Relaxed structures from a DFT study of a Ge dangling bond (backed by three Ge) near the interface of GeO2 on Ge(001)

They can include metastable forms and reference structures, such as a clean host or a free molecule. Learned potentials proposed many of the starting structures, and made any amorphous part.

A reaction's end (Ge124H6O63), relaxed in r2SCAN:
193
Lattice="11.3532 0 0 0 11.3532 0 0.4811 -0.3806 28.5721" pbc="T T T"
O 4.999 4.852 0.111
H 4.37 9.271 0.066
O 5.823 0.598 0.581
O 3.176 2.829 0.81
O 8.576 8.226 0.789
Ge 7.247 1.387 1.323
Ge 10.51 4.761 1.27
Ge 2.035 7.431 1.289
Ge 9.757 9.477 1.308
Ge 1.956 1.679 1.436
Ge 4.282 4.034 1.51
Ge 3.856 9.177 1.485
Ge 7.415 7.13 1.626
H 9.152 4.297 2.331
Ge 0.139 2.856 2.631
Ge 0.197 8.398 2.641
Ge 3.038 11.193 2.694
Ge 8.613 11.198 2.655
Ge 5.916 2.792 2.828
Ge 2.944 5.632 2.757
Ge 5.725 8.373 2.866
Ge 8.63 5.676 3.128
Ge 10.093 1.32 4.031
Ge 1.514 9.891 4.144
Ge 4.486 1.254 4.154
Ge 1.541 4.176 4.171
Ge 7.197 9.864 4.173
Ge 4.387 6.919 4.281
Ge 10.254 7.047 4.275
Ge 7.191 4.161 4.383
Ge 3.015 2.725 5.527
Ge 0.104 -0.064 5.563
Ge 8.713 2.692 5.595
Ge 2.951 8.435 5.58
Ge 8.677 8.453 5.571
Ge 0.22 5.563 5.687
Ge 5.855 11.258 5.658
Ge 5.769 5.566 5.756
Ge 1.566 1.337 6.966
Ge 10.097 4.142 7.033
Ge 7.266 7.035 7.024
Ge 4.397 9.828 7.018
Ge 10.07 9.865 7.029
Ge 7.287 1.314 7.057
Ge 4.367 4.098 7.088
Ge 1.604 7.01 7.075
Ge 2.973 -0.086 8.397
Ge 0.177 2.736 8.441
Ge 8.666 5.586 8.416
Ge 5.834 8.428 8.45
Ge 11.493 8.422 8.441
Ge 8.674 -0.098 8.493
Ge 5.845 2.715 8.465
Ge 2.993 5.569 8.499
Ge 4.389 1.302 9.85
Ge 7.259 4.181 9.844
Ge 1.585 9.839 9.833
Ge 10.123 1.323 9.883
Ge 1.564 4.144 9.904
Ge 4.445 6.992 9.887
Ge 10.069 6.99 9.861
Ge 7.234 9.838 9.901
Ge 8.699 2.792 11.248
Ge 0.194 -0.122 11.277
Ge 5.769 -0.109 11.289
Ge 3.012 2.723 11.306
Ge 5.846 5.555 11.3
Ge 11.483 5.575 11.287
Ge 3.013 8.442 11.264
Ge 8.657 8.399 11.301
Ge 7.196 1.401 12.578
Ge 1.582 7.013 12.643
Ge 1.622 1.26 12.722
Ge 4.418 4.157 12.741
Ge 10.095 4.167 12.748
Ge 7.232 6.976 12.731
Ge 10.126 9.815 12.684
Ge 4.377 9.838 12.775
Ge 8.622 -0.03 13.886
Ge 11.565 2.69 14.085
Ge 2.961 5.607 14.089
Ge 11.579 8.392 14.132
Ge 5.847 2.728 14.15
Ge 8.673 5.608 14.168
Ge 5.778 8.372 14.153
Ge 2.987 -0.112 14.28
Ge 7.315 9.864 15.315
Ge 10.061 1.248 15.371
Ge 1.625 4.12 15.497
Ge 7.255 4.17 15.573
Ge 4.269 7.021 15.625
Ge 10.177 6.968 15.57
Ge 4.519 1.267 15.659
Ge 1.553 9.78 15.735
Ge 9.163 8.948 16.58
Ge 10.885 10.77 16.732
Ge 8.947 2.882 16.782
Ge 6.028 -0.225 16.903
Ge 3.332 3.037 16.926
Ge 11.353 5.268 16.897
Ge 5.635 5.459 16.891
O 10.102 4.091 17.322
Ge 2.952 8.404 17.288
O 4.485 4.257 17.538
H 6.912 0.624 17.814
H 0.584 5.636 18.24
O 6.386 6.436 18.181
O 8.4 8.831 18.191
O 8.469 2.148 18.329
O 10.794 0.165 18.355
O 2.518 2.464 18.394
Ge 4.712 9.717 18.393
O 2.098 7.444 18.592
O 10.685 7.508 19.343
O 3.959 11.074 19.253
O 6.75 3.896 19.558
Ge 9.198 8.401 19.683
O 5.512 8.737 19.651
O 1.106 9.759 19.696
Ge 8.257 3.01 19.825
Ge 6.361 7.212 19.754
Ge 0.964 8.019 19.811
Ge 11.066 10.803 19.917
Ge 2.612 2.946 20.07
O 9.643 3.999 20.181
O 3.858 4.141 20.307
O 1.133 3.762 20.476
O 7.964 7.456 20.459
O 9.711 9.852 20.529
Ge 5.52 4.394 20.722
Ge 3.975 0.214 20.916
O 5.643 6.123 20.938
O 11.471 0.754 20.968
O 2.852 1.535 21.068
O 8.054 1.895 21.154
O 5.603 0.695 21.33
Ge 10.967 3.901 21.314
O 1.26 7.603 21.483
O 3.512 10.21 21.899
Ge 6.587 1.9 22.113
O 10.894 5.446 22.075
O 5.904 3.516 22.189
O 10.705 2.771 22.614
O 5.699 8.398 22.59
Ge 11.22 1.106 22.661
Ge 0.438 6.74 22.78
Ge 4.435 9.486 23.187
O 10.03 0.008 23.252
O 3.414 2.801 23.59
O 10.463 7.574 23.612
O 1.266 0.972 23.705
O 7.008 1.505 23.741
O 7.726 6.423 23.728
Ge 6.134 7.174 23.797
O 1.72 6.249 23.87
H 3.936 3.514 23.977
O 4.692 6.136 23.987
O 3.243 8.619 24.128
O 5.042 10.819 24.145
Ge 2.115 2.218 24.594
Ge 9.267 6.737 24.616
Ge 3.195 6.925 24.558
Ge 6.579 0.084 24.653
O 7.942 10.337 24.653
Ge 9.539 -0.282 24.913
O 1.055 3.567 24.913
O 10.091 5.266 25.102
O 6.051 8.247 25.194
O 10.533 9.788 25.536
H 9.517 0.961 25.778
O 2.828 1.481 26.008
Ge 11.254 4.295 25.986
O 8.77 7.646 26.043
O 6.433 0.677 26.293
O 3.073 6.665 26.287
Ge 7.124 8.026 26.542
O 1.747 10.135 26.516
O 10.376 2.995 26.767
O 11.804 7.703 26.904
Ge 11.546 9.427 26.886
Ge 2.677 0.131 27.089
O 0.839 5.079 27.271
O 6.423 6.606 27.273
Ge 1.731 6.612 27.443
O 6.935 9.46 27.528
O 4.224 10.769 27.491
Ge 5.963 10.945 27.568
O 8.123 4.317 27.665
Ge 9.433 3.262 28.254
Ge 6.963 5.393 28.42
O 10.807 9.905 28.405
O 1.788 0.654 28.5
O 8.687 1.675 28.567

A reaction's end (Ge124H6O63), relaxed in r2SCAN:
193
Lattice="11.3532 0 0 0 11.3532 0 0.4811 -0.3806 28.5721" pbc="T T T"
O 8.223 2.107 0.021
O 4.989 4.85 0.121
H 4.365 9.29 0.057
O 5.831 0.619 0.569
O 3.173 2.814 0.839
O 8.587 8.215 0.789
Ge 10.535 4.814 1.222
Ge 7.251 1.407 1.321
Ge 2.026 7.425 1.281
Ge 9.767 9.461 1.315
Ge 2.049 1.579 1.456
Ge 4.295 4.021 1.522
Ge 3.892 9.125 1.482
H 10.564 3.123 1.748
Ge 7.485 7.074 1.675
Ge 8.593 11.171 2.647
Ge 2.947 5.628 2.738
Ge 0.195 8.382 2.668
Ge 3.115 11.126 2.727
Ge 5.934 2.789 2.844
Ge 0.286 2.579 2.881
Ge 8.841 5.515 2.924
Ge 5.757 8.319 2.859
Ge 10.039 1.19 4.15
Ge 4.505 1.257 4.17
Ge 1.545 4.231 4.2
Ge 7.178 9.848 4.178
Ge 1.535 9.861 4.154
Ge 7.306 4.183 4.284
Ge 4.401 6.892 4.283
Ge 10.18 7.028 4.253
Ge 3.012 2.718 5.533
Ge 8.703 2.689 5.614
Ge 2.968 8.407 5.589
Ge 8.674 8.45 5.573
Ge 0.127 11.215 5.625
Ge 5.838 5.533 5.701
Ge 0.177 5.598 5.693
Ge 5.856 11.25 5.673
Ge 1.573 1.323 6.981
Ge 10.107 4.127 7.042
Ge 7.273 7.02 7.018
Ge 4.403 9.812 7.026
Ge 7.289 1.302 7.072
Ge 4.408 4.095 7.058
Ge 1.609 6.994 7.082
Ge 10.064 9.818 7.067
Ge 2.982 -0.102 8.407
Ge 8.67 5.573 8.417
Ge 8.684 -0.108 8.506
Ge 0.185 2.724 8.452
Ge 5.845 2.702 8.471
Ge 3.018 5.554 8.483
Ge 0.148 8.392 8.466
Ge 5.844 8.41 8.451
Ge 7.261 4.171 9.846
Ge 1.588 9.828 9.841
Ge 4.394 1.29 9.858
Ge 10.128 1.315 9.894
Ge 1.585 4.134 9.9
Ge 4.45 6.981 9.888
Ge 10.073 6.965 9.875
Ge 7.24 9.824 9.905
Ge 0.199 -0.131 11.286
Ge 5.776 -0.122 11.293
Ge 3.019 2.712 11.313
Ge 8.702 2.786 11.253
Ge 5.851 5.546 11.303
Ge 11.496 5.557 11.291
Ge 3.019 8.432 11.267
Ge 8.663 8.387 11.306
Ge 7.201 1.393 12.581
Ge 1.586 7.005 12.646
Ge 1.626 1.252 12.728
Ge 4.423 4.15 12.744
Ge 7.236 6.967 12.735
Ge 10.129 9.805 12.689
Ge 10.102 4.155 12.752
Ge 4.382 9.829 12.778
Ge 8.625 -0.038 13.889
Ge 11.568 2.68 14.092
Ge 2.965 5.601 14.091
Ge 11.583 8.383 14.136
Ge 5.852 2.722 14.153
Ge 8.681 5.601 14.169
Ge 5.782 8.364 14.157
Ge 2.992 -0.12 14.284
Ge 7.317 9.858 15.318
Ge 10.062 1.24 15.375
Ge 1.628 4.116 15.497
Ge 7.261 4.167 15.574
Ge 4.271 7.017 15.626
Ge 10.181 6.961 15.576
Ge 4.523 1.263 15.661
Ge 1.555 9.773 15.738
Ge 9.166 8.943 16.582
Ge 10.887 10.764 16.735
Ge 8.947 2.877 16.785
Ge 3.335 3.035 16.923
Ge 11.357 5.26 16.9
Ge 5.639 5.458 16.891
Ge 6.032 11.126 16.905
O 10.109 4.08 17.324
Ge 2.954 8.399 17.29
O 4.491 4.252 17.535
H 6.919 0.619 17.815
H 0.59 5.627 18.243
O 6.38 6.445 18.18
O 8.401 8.832 18.193
O 8.459 2.154 18.333
O 10.791 0.164 18.357
O 2.516 2.47 18.391
Ge 4.707 9.724 18.393
O 2.099 7.435 18.591
O 3.954 11.085 19.247
O 10.682 7.503 19.34
O 6.741 3.91 19.556
Ge 9.199 8.4 19.684
O 5.513 8.75 19.651
O 1.107 9.751 19.679
Ge 8.247 3.024 19.824
Ge 6.359 7.223 19.753
Ge 0.962 8.013 19.806
Ge 11.071 10.798 19.916
Ge 2.606 2.965 20.063
O 9.633 4.012 20.178
O 3.846 4.167 20.296
O 1.122 3.773 20.465
O 7.962 7.461 20.461
O 9.718 9.848 20.532
Ge 5.508 4.411 20.717
Ge 3.967 0.232 20.908
O 5.636 6.139 20.938
O 11.49 0.741 20.969
O 2.856 1.561 21.068
O 8.042 1.913 21.155
O 5.598 0.703 21.328
Ge 10.959 3.907 21.309
O 1.251 7.606 21.482
O 3.495 10.232 21.894
Ge 6.573 1.917 22.109
O 10.885 5.45 22.077
O 5.885 3.53 22.183
O 10.697 2.765 22.597
O 5.682 8.425 22.585
Ge 11.228 1.105 22.658
Ge 0.419 6.752 22.779
Ge 4.416 9.509 23.182
O 10.041 0.006 23.253
O 3.419 2.811 23.611
O 10.439 7.593 23.598
O 1.276 0.978 23.7
O 6.991 1.527 23.739
O 7.702 6.442 23.701
Ge 6.112 7.193 23.783
O 1.696 6.27 23.881
H 3.933 3.529 24
O 4.668 6.156 23.965
O 3.221 8.641 24.116
O 5.021 10.838 24.148
Ge 3.179 6.948 24.548
Ge 6.562 0.105 24.646
Ge 2.103 2.233 24.595
Ge 9.238 6.751 24.596
O 7.924 10.358 24.634
Ge 9.521 -0.266 24.908
O 1.019 3.57 24.877
O 10.06 5.274 25.057
O 6.028 8.249 25.191
O 10.489 9.8 25.562
H 9.496 0.985 25.761
Ge 11.225 4.313 25.948
O 2.79 1.524 26.039
O 8.737 7.637 26.036
O 6.418 0.699 26.287
O 3.075 6.702 26.279
Ge 7.096 8.032 26.544
O 1.717 10.18 26.497
O 10.342 3.03 26.748
O 11.8 7.737 26.912
Ge 11.529 9.456 26.895
Ge 2.663 0.153 27.092
O 0.819 5.12 27.202
O 6.378 6.646 27.318
Ge 1.725 6.63 27.422
O 6.928 9.484 27.508
O 4.211 10.795 27.498
O 8.08 4.357 27.62
Ge 5.955 10.964 27.561
Ge 9.397 3.332 28.232
Ge 6.945 5.421 28.443
O 10.81 9.923 28.426
O 1.791 0.643 28.533

A reaction's end (Ge124H6O63), relaxed in r2SCAN:
193
Lattice="11.3532 0 0 0 11.3532 0 0.4811 -0.3806 28.5721" pbc="T T T"
O 4.988 4.836 0.124
H 4.358 9.288 0.059
O 5.763 0.566 0.586
H 9.487 4.059 0.62
O 3.175 2.815 0.838
O 8.589 8.231 0.781
Ge 7.191 1.357 1.31
Ge 2.036 7.427 1.304
Ge 9.773 9.473 1.314
Ge 1.97 1.658 1.481
Ge 4.276 4.026 1.535
Ge 10.785 4.864 1.527
Ge 3.89 9.158 1.491
Ge 7.528 7.07 1.677
Ge 8.624 11.201 2.647
Ge 0.165 2.809 2.724
Ge 0.205 8.402 2.676
Ge 3.076 11.176 2.712
Ge 5.939 2.807 2.838
Ge 2.95 5.631 2.778
Ge 5.774 8.326 2.846
Ge 8.881 5.543 2.978
Ge 10.099 1.29 4.078
Ge 4.511 1.26 4.162
Ge 1.565 4.184 4.222
Ge 1.549 9.884 4.158
Ge 7.203 9.859 4.163
Ge 7.324 4.191 4.291
Ge 4.42 6.912 4.284
Ge 10.219 7.063 4.298
Ge 3.049 2.727 5.553
Ge 8.728 2.693 5.602
Ge 2.982 8.425 5.59
Ge 8.691 8.478 5.59
Ge 0.129 11.263 5.585
Ge 5.849 5.544 5.7
Ge 0.221 5.594 5.7
Ge 5.875 11.257 5.658
Ge 1.585 1.334 6.974
Ge 10.119 4.142 7.038
Ge 7.287 7.031 7.017
Ge 4.421 9.827 7.023
Ge 7.309 1.312 7.061
Ge 4.43 4.109 7.072
Ge 1.63 7.008 7.087
Ge 10.091 9.861 7.057
Ge 2.994 -0.088 8.403
Ge 0.199 2.737 8.447
Ge 8.686 5.586 8.417
Ge 5.857 8.422 8.45
Ge 8.698 -0.091 8.505
Ge 5.87 2.712 8.471
Ge 3.036 5.568 8.49
Ge 0.164 8.416 8.457
Ge 7.281 4.182 9.848
Ge 1.605 9.841 9.841
Ge 4.409 1.303 9.854
Ge 10.143 1.329 9.894
Ge 1.597 4.145 9.899
Ge 4.467 6.994 9.892
Ge 10.089 6.984 9.867
Ge 7.256 9.836 9.902
Ge 0.212 -0.121 11.285
Ge 5.788 -0.112 11.29
Ge 3.032 2.722 11.31
Ge 8.718 2.797 11.257
Ge 5.865 5.554 11.305
Ge 11.508 5.571 11.286
Ge 3.032 8.442 11.269
Ge 8.677 8.398 11.304
Ge 7.213 1.402 12.581
Ge 1.598 7.014 12.645
Ge 1.64 1.262 12.727
Ge 4.435 4.158 12.744
Ge 7.25 6.977 12.734
Ge 10.141 9.815 12.688
Ge 10.117 4.168 12.753
Ge 4.395 9.839 12.779
Ge 8.636 -0.03 13.89
Ge 11.581 2.689 14.09
Ge 2.976 5.607 14.091
Ge 0.24 8.39 14.136
Ge 5.862 2.727 14.155
Ge 8.692 5.609 14.17
Ge 5.794 8.372 14.157
Ge 3.004 -0.112 14.285
Ge 7.326 9.867 15.32
Ge 10.073 1.249 15.375
Ge 1.637 4.123 15.498
Ge 7.271 4.173 15.575
Ge 4.282 7.022 15.627
Ge 10.192 6.968 15.578
Ge 4.533 1.269 15.666
Ge 1.565 9.78 15.737
Ge 9.175 8.95 16.582
Ge 10.897 10.771 16.735
Ge 8.957 2.883 16.785
Ge 6.037 -0.225 16.912
Ge 3.342 3.041 16.927
Ge 11.365 5.264 16.903
Ge 5.647 5.46 16.894
O 10.118 4.085 17.332
Ge 2.958 8.4 17.289
O 4.497 4.258 17.542
H 6.921 0.618 17.828
H 0.599 5.628 18.247
O 6.392 6.434 18.191
O 8.404 8.835 18.191
O 8.465 2.15 18.33
O 10.805 0.169 18.359
O 2.52 2.475 18.395
Ge 4.711 9.72 18.396
O 2.103 7.434 18.592
O 10.681 7.501 19.34
O 3.954 11.076 19.258
O 6.735 3.892 19.56
Ge 9.199 8.402 19.682
O 5.51 8.741 19.655
O 1.112 9.746 19.688
Ge 8.243 3.008 19.825
Ge 6.363 7.218 19.759
Ge 0.962 8.008 19.803
Ge 11.078 10.796 19.915
Ge 2.607 2.961 20.069
O 9.627 3.997 20.187
O 3.843 4.169 20.309
O 1.121 3.763 20.483
O 7.964 7.466 20.466
O 9.721 9.85 20.53
Ge 5.508 4.403 20.722
Ge 3.961 0.22 20.919
O 5.649 6.13 20.949
O 11.501 0.735 20.975
O 2.86 1.558 21.073
O 8.034 1.894 21.154
Ge 10.952 3.889 21.317
O 5.591 0.679 21.354
O 1.241 7.591 21.481
O 3.472 10.229 21.911
Ge 6.568 1.903 22.113
O 10.872 5.427 22.094
O 5.883 3.517 22.187
O 10.683 2.745 22.605
O 5.651 8.414 22.588
Ge 11.228 1.089 22.662
Ge 0.4 6.744 22.774
O 10.049 -0.029 23.242
Ge 4.391 9.499 23.197
O 3.419 2.803 23.614
O 10.41 7.578 23.588
O 1.269 0.974 23.715
O 6.986 1.517 23.747
O 7.672 6.423 23.692
Ge 6.08 7.173 23.775
O 1.66 6.27 23.897
H 3.927 3.529 23.995
O 4.637 6.138 23.964
O 3.201 8.627 24.136
O 5.004 10.827 24.161
Ge 6.548 0.093 24.649
Ge 2.103 2.23 24.601
Ge 9.207 6.74 24.581
Ge 3.152 6.932 24.563
O 7.902 10.334 24.614
Ge 9.509 -0.316 24.887
O 1.023 3.578 24.868
O 10.018 5.255 25.06
O 6 8.223 25.189
O 10.456 9.745 25.559
H 9.487 0.934 25.738
Ge 11.229 4.334 25.921
O 8.706 7.605 26.033
O 2.776 1.545 26.059
O 6.413 0.685 26.293
O 3.049 6.651 26.289
Ge 7.073 8.023 26.54
O 1.672 10.223 26.461
O 10.335 2.989 26.663
O 0.459 7.731 26.909
Ge 11.521 9.446 26.886
Ge 2.64 0.161 27.102
O 0.77 5.102 27.222
O 6.347 6.66 27.347
O 4.184 10.76 27.444
O 7.998 4.361 27.502
Ge 1.708 6.606 27.45
O 6.923 9.484 27.488
Ge 5.92 10.943 27.555
Ge 9.16 3.152 27.933
O 8.548 1.605 28.436
O 10.808 9.924 28.415
O 1.783 0.638 28.546
Ge 6.92 5.428 28.453

A reaction's end (Ge124H6O63), relaxed in HSE06:
193
Lattice="11.3532 0 0 0 11.3532 0 0.4811 -0.3806 28.5721" pbc="T T T"
O 8.233 2.063 0.053
O 4.994 4.871 0.145
H 4.342 9.298 0.082
O 5.843 0.588 0.57
O 3.171 2.833 0.845
O 8.578 8.237 0.822
Ge 7.242 1.379 1.338
Ge 10.522 4.779 1.28
Ge 2.03 7.424 1.302
Ge 9.76 9.481 1.33
Ge 1.953 1.683 1.455
Ge 4.277 4.038 1.529
Ge 3.845 9.181 1.506
Ge 7.416 7.135 1.633
H 9.165 4.299 2.355
Ge 0.13 2.86 2.639
Ge 0.193 8.393 2.654
Ge 3.026 11.195 2.715
Ge 8.609 11.198 2.674
Ge 5.907 2.785 2.838
Ge 2.937 5.634 2.772
Ge 5.722 8.372 2.875
Ge 8.622 5.675 3.139
Ge 10.088 1.323 4.04
Ge 4.479 1.254 4.167
Ge 1.533 4.175 4.179
Ge 1.505 9.887 4.155
Ge 7.191 9.863 4.184
Ge 4.382 6.92 4.29
Ge 10.249 7.044 4.283
Ge 7.183 4.158 4.389
Ge 3.009 2.727 5.534
Ge 0.096 -0.063 5.57
Ge 8.709 2.693 5.599
Ge 2.946 8.437 5.586
Ge 8.673 8.452 5.575
Ge 0.214 5.563 5.695
Ge 5.85 11.258 5.666
Ge 5.763 5.565 5.761
Ge 1.56 1.338 6.969
Ge 10.091 4.143 7.038
Ge 7.262 7.033 7.025
Ge 4.392 9.828 7.023
Ge 10.062 9.866 7.032
Ge 7.283 1.316 7.06
Ge 4.359 4.098 7.092
Ge 1.599 7.011 7.078
Ge 2.967 -0.084 8.398
Ge 0.172 2.736 8.441
Ge 8.662 5.588 8.418
Ge 5.831 8.428 8.448
Ge 11.487 8.424 8.441
Ge 8.668 -0.097 8.496
Ge 5.84 2.717 8.466
Ge 2.987 5.57 8.5
Ge 4.384 1.304 9.849
Ge 7.254 4.183 9.842
Ge 1.579 9.84 9.831
Ge 10.118 1.324 9.882
Ge 1.558 4.144 9.903
Ge 4.441 6.993 9.883
Ge 10.064 6.993 9.86
Ge 7.229 9.838 9.9
Ge 8.695 2.795 11.243
Ge 5.763 -0.109 11.285
Ge 11.541 -0.121 11.274
Ge 3.007 2.725 11.303
Ge 5.839 5.556 11.296
Ge 11.478 5.577 11.283
Ge 3.01 8.444 11.257
Ge 8.653 8.402 11.299
Ge 7.193 1.402 12.568
Ge 1.58 7.015 12.633
Ge 1.617 1.26 12.715
Ge 4.412 4.16 12.735
Ge 10.091 4.168 12.741
Ge 7.225 6.979 12.723
Ge 10.121 9.818 12.681
Ge 4.371 9.84 12.768
Ge 8.617 -0.025 13.882
Ge 5.841 2.726 14.136
Ge 11.561 2.692 14.075
Ge 2.955 5.611 14.083
Ge 5.772 8.374 14.144
Ge 11.578 8.395 14.118
Ge 8.667 5.609 14.154
Ge 2.98 -0.113 14.27
Ge 7.306 9.87 15.305
Ge 10.055 1.256 15.364
Ge 1.618 4.121 15.487
Ge 10.174 6.973 15.547
Ge 4.511 1.268 15.643
Ge 7.249 4.17 15.553
Ge 4.266 7.027 15.614
Ge 1.548 9.779 15.721
Ge 9.165 8.954 16.555
Ge 10.883 10.775 16.718
Ge 8.938 2.892 16.772
Ge 6.016 -0.22 16.896
Ge 3.327 3.035 16.908
Ge 11.341 5.273 16.877
Ge 5.632 5.457 16.87
O 10.082 4.112 17.293
Ge 2.946 8.405 17.274
O 4.486 4.25 17.495
H 6.904 0.632 17.801
H 0.581 5.649 18.215
O 6.389 6.413 18.163
O 8.419 8.821 18.166
O 10.813 0.146 18.348
O 8.457 2.162 18.314
O 2.536 2.458 18.381
Ge 4.703 9.719 18.385
O 2.089 7.439 18.563
O 10.682 7.499 19.333
O 3.967 11.056 19.273
O 6.763 3.902 19.566
O 5.517 8.716 19.604
Ge 6.365 7.2 19.724
Ge 9.2 8.394 19.659
O 1.103 9.728 19.681
Ge 8.26 3.01 19.816
Ge 0.961 7.996 19.79
Ge 11.081 10.784 19.906
Ge 2.625 2.941 20.052
O 9.656 3.974 20.176
O 3.873 4.131 20.276
O 7.963 7.454 20.424
O 1.139 3.737 20.457
O 9.718 9.841 20.497
Ge 5.522 4.396 20.71
Ge 3.988 0.213 20.925
O 5.642 6.122 20.906
O 11.519 0.701 20.976
O 2.888 1.548 21.059
O 8.044 1.9 21.141
O 5.608 0.699 21.341
Ge 10.981 3.878 21.3
O 1.242 7.574 21.458
O 3.531 10.223 21.924
Ge 6.59 1.908 22.108
O 10.923 5.405 22.087
O 5.903 3.516 22.17
O 10.722 2.732 22.579
O 5.689 8.386 22.598
Ge 11.267 1.084 22.656
Ge 0.439 6.724 22.768
Ge 4.447 9.485 23.203
O 10.103 -0.024 23.267
O 3.423 2.854 23.64
O 10.458 7.537 23.601
O 1.309 1 23.698
O 7.003 1.522 23.736
O 7.718 6.411 23.722
Ge 6.129 7.161 23.792
O 1.73 6.267 23.854
H 3.941 3.56 24.035
O 4.687 6.135 23.994
O 3.265 8.616 24.145
O 5.077 10.808 24.149
Ge 2.123 2.242 24.614
Ge 9.256 6.718 24.606
Ge 3.195 6.925 24.562
O 7.962 10.37 24.637
Ge 6.597 0.103 24.652
Ge 9.563 -0.282 24.912
O 1.032 3.559 24.936
O 10.075 5.261 25.123
O 6.059 8.226 25.185
O 10.51 9.787 25.592
H 9.549 0.979 25.752
O 2.816 1.504 26.031
Ge 11.237 4.294 26.002
O 8.753 7.633 26.021
O 6.446 0.671 26.295
O 3.055 6.65 26.283
Ge 7.119 8.015 26.535
O 1.73 10.179 26.517
O 10.363 3.005 26.791
O 0.481 7.73 26.947
Ge 11.555 9.444 26.915
Ge 2.683 0.149 27.1
O 0.816 5.094 27.276
O 6.435 6.601 27.279
Ge 1.733 6.606 27.454
O 6.912 9.45 27.507
O 4.229 10.785 27.48
Ge 5.966 10.943 27.563
O 8.109 4.3 27.712
Ge 9.435 3.265 28.282
Ge 6.957 5.395 28.432
O 10.835 9.905 28.442
O 1.807 0.654 28.518
